First-principles data

crystal	symmetry	method	result
NaAuS	Ccce	r²SCAN	hole effective mass along the c axis 1.8 mₑ; b-axis hole effective mass 2.9 mₑ; a-axis hole effective mass 9.4 mₑ
As3CsO12Zr2	#167	r²SCAN	basal-plane hole effective mass 12 mₑ; hole effective mass along the c axis 9.5 mₑ
GaNa3Se3	#14	r2SCAN+rVV10	hole effective mass at 28° from the a axis 1.4 mₑ; hole effective mass at 28° from the c* axis 3.4 mₑ; b-axis hole effective mass 4.5 mₑ
LaAu3F12	R-3c	r²SCAN	basal-plane hole effective mass 18 mₑ; hole effective mass along the c axis 10 mₑ
KPSn	#160	r2SCAN+rVV10	basal-plane hole effective mass 3.4 mₑ; hole effective mass along the c axis 0.19 mₑ
As3Cu2Mg3O12	#15	r²SCAN	hole effective mass along the c axis 1.2 mₑ
layered perovskite Ca2Nb2O7	#4	r²SCAN	hole effective mass at 11° from the a* axis 6.4 mₑ; mh at 11° to [001] 11 mₑ; b-axis hole effective mass 13 mₑ
CoCsScTe3	#63	r2SCAN+rVV10	hole effective mass along the c axis 0.32 mₑ; a-axis hole effective mass 0.42 mₑ